Computed values

| Crystal | Case | Method | Bond length H-Ga (at the defect, 64-site cell, one k-point) [Å] | Mean distance from S to 3 Ga neighbours (for the defect's S, 64-site cell, one k-point) [Å] |
|---|---|---|---|---|
| cubic gallium arsenide | sulfur substituting for arsenic adjacent to an interstitial hydrogen atom (S_{As}–Hᵢ), 0 charge state, C_3v configuration | PBEsol at r2SCAN's lattice | 1.631 | 2.383 |